Formula & Symmetry & System & Functional & Remark & e²qQ/h (⁹¹Zr) [MHz] & Voronoi atomic spin population ρ [electrons] \\
\hline
HfZrO4 & Pc & Si on Hf's site next to Si on Hf's site, polar orthorhombic phase, Hf and Zr in alternate (001) planes, charge +1, spin 1/2, about C1 symmetry, nucleus: Zr with 7 O at 2.05 to 2.66 Å, 2.66 Å from the atom with the most spin & r²SCAN on HSE06 geometries & a lower, rearranged state exists & -56.9 & -0.003 \\